| Formula | System | Theory | Remark | Result |
|---|---|---|---|---|
| amorphous Si2N2O with 1.7 NH2, 3.4 OH and 3.4 NH per nm², after adsorbing 5.1 HF per nm² | 1.18 nm² cell | rev-vdW-DF2//r2SCAN+rVV10 | a rebuilt layer, which a real surface needn't reach; one patch of a glass that a learned potential made; the starting surface has a lower form | change in vacuum level on surface modification, aligned to the potential in the slab interior 0.09 eV |
| polar Pca2₁ phase of HfO₂ with 6.25 cat.% La and compensating vacancies on 1.56% of O sites | epitaxially strained to the (001) plane of the polar phase at +1% biaxial strain, in its own lowest-energy orientation, single Hf₃₀La₂O₆₃ SQS | r2SCAN | not checked against measurements | ΔE vs. polar Pca21 film -5.5 meV per formula unit |
| 4H-SiC | Hᵢ–P_Si, Si(h) site, total magnetization 1 μ_B (q = +1) and 0 μ_B (q = 0), metastable structure at q = +1 | r2SCAN | one charge is never the lowest (negative U); such barriers missed their lab check, and real ones can be far lower | classical barrier for electron capture at charge state +1 (configuration-coordinate diagram) 1.89 eV; height of the crossing point above the initial-state minimum in the configuration coordinate diagram, hole capture at q = 0 0.07 eV |
| aqueous cleavage of the Ti-N bond of Ti(OH)3-NHTi(OH)3 (a cluster model of the oxidised surface of a nitride of Ti) by acetic acid | explicit solvation by 3 further H2O, 1 mol dm⁻³ etchant, mechanism in which the metal first coordinates the new ligand | ωB97M-V/C-PCM//B3LYP-D4 | this method missed its lab check; no saddle was found, so a constrained structure stands in for it; includes the metal's uptake of water; the metal may hold too few waters; forms with a further bridge, which can be much lower, were left out | free energy of the second transition state (Ti–N bond breaking) relative to the isolated reactants at 25 °C -36.9 kJ mol⁻¹ |